{"compound": "gas-phase dissociative ionization e⁻ + AlMe3(NMe3) → AlMe3 + NMe3⁺ + 2 e⁻", "method": "B2GP-PLYP-D3(BJ)//ωB97X-D3(BJ)", "remark": "not checked against measurements", "thermochemical threshold Eth(0 K) [eV]": 8.90}